DFT results

When Cl at the Ir(111)/N-terminated wurtzite AlN(000-1) coincidence interface (interfacial solute density of one atom per 0.77 nm², 4:3 surface cells in coincidence at 30°, AlN side strained by 1% and 1%) is calculated with RPBE (remark: not checked against measurements; an idealized interface, with no sites tried inside the AlN), the ΔE_seg for the most stable segregation site, bulk Ir substitutional reference (negative = attractive) is -2.57 eV.
When chlorine impurity at the CSL Σ3 (112)[1-10] symmetric tilt boundary in face-centred cubic iridium (substitutional at the most open Ir site, one solute per 0.72 nm²) is calculated with r2SCAN (remark: this method missed its lab check), the energy change on moving the solute from a substitutional site in bulk Ir to the segregation site is -1.72 eV.